Compound & Symmetry & Case & observed & Method & Result \\
\hline
Mn2AlSi (0 0 1) & I4/mmm & slab: large & - & RPBE & E_ads(H) from RPBE -0.50 eV; E_ads(N) from RPBE -1.29 eV; hydrogen adsorption energy minus nitrogen adsorption energy calculated with the RPBE functional 0.79 eV \\
Zn2Ge3O8 & P4332 & - & density 5.72 g/cm³ (ordered spinel, X-ray density) & r²SCAN & density 5.71 g/cm3; energy relative to competing phases 5 meV/atom; atomization energy per atom 4.65 eV/atom \\
Cs2TcO3F3 & P63mc & - & - & DD-r2SCANH with spin-orbit coupling & bandgap difference (lowest direct − fundamental, DD-r2SCANH) 0.02 eV \\
Sc4Cu7Be (01-13) & P-3m1 & - & - & r²SCAN & surface formation energy 1.6 J m⁻² \\
NaBa4AgAs2Te2 (0 1 1) & Pmmn & - & - & r2SCAN+rVV10 & surface formation energy 0.6 J m⁻² \\
FeNiAl2 & Fm-3m & - & - & r²SCAN & shear modulus μ 106 GPa; Young's modulus (Y) 257 GPa \\
Ti2W2C3 & Cmmm & - & - & GGA-PBEsol & compression modulus 283 GPa \\
V7Ru8Ga7 (0 1 0) & Cmmm & - & - & r²SCAN & H2O adsorption energy ΔE_ads in the molecular state from r2SCAN -0.29 eV \\
Pb3ZrO8 & P2/c & - & - & HSE & net magnetic moment μ 0.0 μ_B/atom \\
NiPb & P4/nmm & - & - & r²SCAN & shear modulus μ 8 GPa; Young's modulus (Y) 23 GPa \\
SrPd2As2 & I4/mmm & (103) surface & - & GGA-PBEsol & surface formation energy 0.7 J m⁻² \\
TaNiB2 & Cmcm & - & - & GGA-PBEsol & formation energy per atom -0.7 eV/atom \\
Zn2GeS4 & I-42m & - & - & G0W0 from r2SCAN (with r2SCAN's spin-orbit coupling added) & calculated spin-orbit-corrected G0W0 minimum direct gap 4.01 eV; calculated direct QP gap minus fundamental QP gap (G_0W_0, SOC included) 0.00 eV \\
RuOs2Te6 (0 1 0) & Pbca & - & - & r2SCAN+rVV10 & surface formation energy 1.3 J m⁻² \\
Cs2NaTaSe4 & Fddd & (013) surface & - & r2SCAN+rVV10 & surface formation energy 0.2 J m⁻² \\
Heusler Rh2MnGe & Fm-3m & - & - & r²SCAN & formation energy per atom -0.6 eV/atom \\
Ba6Y6CoPd24Zn8 & Pm-3m & - & - & r²SCAN & formation energy per atom -0.7 eV/atom \\
Mg2ZnBeTe4 & I-4 & (001) surface & - & r²SCAN & surface formation energy 0.5 J m⁻² \\
IrBi2 & P31m & - & - & r²SCAN & volume per atom 27 A^3/atom \\
LiCa3YMg3SeS7 & Pm & - & - & r²SCAN & formation energy per atom -2.0 eV/atom \\
NaTi4S8 (1 1 0) & F-43m & - & - & r²SCAN & surface formation energy 0.3 J m⁻² \\
MoPt2-type VPt2 (0 5 1) & - & - & - & r²SCAN & surface formation energy 2.2 J m⁻² \\
LuPt & Pm-3m & - & - & r²SCAN & compression modulus 137 GPa \\
W2Be3Si (10-10) & P63/mmc & - & - & r²SCAN & surface formation energy 2.6 J m⁻² \\